| Compound | Space group | Theory | Enthalpy of formation [eV atom⁻¹] |
|---|---|---|---|
| CaPbHf2O6 | Imm2 | r2SCAN | -3.18 |
| Au2CdSiS4 | I-42m | LDA | -0.36 |
| Pt3Sn4 | C2/m, no. 12 | r2SCAN | -0.47 |
| CuPd2Sn | Fm-3m | RPA@r2SCAN | -0.49 |